Formula  Symmetry  Functional  Remark  Result
ZrPdZn4  P6/mmm  r²SCAN  -  reflectance (450 nm) 46 %; reflectance (550 nm) 53 %; reflectance (633 nm) 51 %; reflectance (650 nm) 51 %
CoNi$_{4}$  No. 166  r²SCAN  metallic, and in good metals electrons carry most of the heat  bulk over shear modulus 2.09; longitudinal sound speed 6.26 km/s; transverse sound speed 3.38 km/s; mean sound speed 3.78 km/s; Debye temperature 512 K; minimum lattice thermal conductivity 1.5 W/(m K)
PtZn$_{5}$  No. 65  r²SCAN  -  formation energy -0.27 eV/atom
SrPtSn$_{2}$Ge  No. 107  r²SCAN  -  unscreened plasma energy of free electrons 3.90 eV; least unscreened plasma energy over polarisations 3.73 eV; lowest plasmon 13.22 eV; sunlight absorbed by an opaque piece 42 %; daylight through a 10 nm film 20 %; width of hyperbolic range 0.00 eV